{"formula": "gas-phase dissociative electron attachment e⁻ + Pt(MeCp)Me3 → Pt(MeCp)Me2 + CH3⁻", "xc": "B2GP-PLYP-D3(BJ)//ωB97X-D3(BJ)", "remark": "not checked against measurements", "thermochemical threshold at 0 K [eV]": 2.35}
{"formula": "gas-phase dissociative ionization e⁻ + SnCl2(py) → SnCl2⁺ + pyridine + 2 e⁻", "case": "py: pyridine", "xc": "PBE0-D3(BJ)//ωB97X-D3(BJ)", "remark": "not checked against measurements", "thermochemical threshold at 0 K [eV]": 10.86}
{"formula": "the gas-phase dissociative electron attachment e⁻ + Ge(SH) → Ge⁻ + SH", "xc": "ωB97M-V//ωB97X-D3(BJ)", "remark": "not checked against measurements", "thermochemical threshold at 0 K [eV]": 2.15}
{"formula": "appearance of B⁺ from gas-phase BCl under electron impact (co-products: Cl + 2 e⁻)", "xc": "PBE0-D3(BJ)//ωB97X-D3(BJ)", "remark": "not checked against measurements", "thermochemical threshold at 0 K [eV]": 13.89}
{"formula": "dissociative electron capture by SiF₃(OSiH₃) in the gas phase giving SiF₃ + SiH₃O⁻", "xc": "PBE0-D3(BJ)//ωB97X-D3(BJ)", "remark": "not checked against measurements", "thermochemical threshold at 0 K [eV]": 2.85}
{"formula": "gas-phase ion-pair formation e⁻ + AlH3(NEtMe2) → AlH3⁻ + NEtMe2⁺ + e⁻", "xc": "r²SCAN-D4//ωB97X-D3(BJ)", "remark": "not checked against measurements", "thermochemical threshold at 0 K [eV]": 8.14}
{"formula": "the gas-phase ion-pair formation e⁻ + ZrCpH3 → ZrH3⁺ + Cp⁻ + e⁻", "xc": "r²SCAN-D4//ωB97X-D3(BJ)", "remark": "not checked against measurements", "thermochemical threshold at 0 K [eV]": 10.33}
{"formula": "gas-phase dissociative electron attachment e⁻ + Hf(NEt2)3 → Hf(NEt2)2⁻ + NEt2", "xc": "B2GP-PLYP-D3(BJ)//ωB97X-D3(BJ)", "remark": "not checked against measurements; spin-contaminated", "thermochemical threshold at 0 K [eV]": 4.00}
{"formula": "Cl⁺ fragment ion production via e⁻ + SiCl₃(NH₂) → SiCl₂(NH₂) + Cl⁺ + 2e⁻ in the gas phase", "xc": "B2GP-PLYP-D3(BJ)//ωB97X-D3(BJ)", "remark": "not checked against measurements", "thermochemical threshold at 0 K [eV]": 17.57}
{"formula": "electron-impact ion-pair formation from gas-phase SF₅ giving SF₄⁺ and F⁻", "xc": "ωB97M-V//ωB97X-D3(BJ)", "remark": "not checked against measurements", "thermochemical threshold at 0 K [eV]": 9.99}
{"formula": "non-resonant production of the La⁺/H⁻ ion pair by electron impact on gaseous LaH", "xc": "r²SCAN-D4//ωB97X-D3(BJ)", "remark": "not checked against measurements; an atom's spin-orbit lowering may be too small", "thermochemical threshold at 0 K [eV]": 7.48}
{"formula": "gas-phase EI fragmentation pathway La(NH₂)₂ + e⁻ → [La(NH₂)]⁺ + NH₂ + 2e⁻", "xc": "PBE0-D3(BJ)//ωB97X-D3(BJ)", "remark": "not checked against measurements", "thermochemical threshold at 0 K [eV]": 9.04}
{"formula": "gas-phase electron-impact dissociative ionization Pt(OAc) + e⁻ → OAc⁺ (rearranged) + Pt + 2e⁻", "xc": "B2GP-PLYP-D3(BJ)//ωB97X-D3(BJ)", "remark": "not checked against measurements; a ground state's spin is unsure", "thermochemical threshold at 0 K [eV]": 10.54}
{"formula": "gas-phase dissociative electron attachment e⁻ + Mo(NtBu)H2 → Mo(NtBu)H⁻ + H", "xc": "PBE0-D3(BJ)//ωB97X-D3(BJ)", "remark": "not checked against measurements; a ground state's spin is unsure", "thermochemical threshold at 0 K [eV]": 2.05}
{"formula": "reaction BCl(AsH₃)(g) + e⁻ → BCl(g) + AsH₃⁺(g) + 2e⁻", "xc": "ωB97M-V//ωB97X-D3(BJ)", "remark": "not checked against measurements; the neutral has a lower form", "thermochemical threshold at 0 K [eV]": 9.74}
{"formula": "electron-impact ion-pair formation from gas-phase SiFClBr giving SiFBr⁺ and Cl⁻", "xc": "r²SCAN-D4//ωB97X-D3(BJ)", "remark": "not checked against measurements", "thermochemical threshold at 0 K [eV]": 9.11}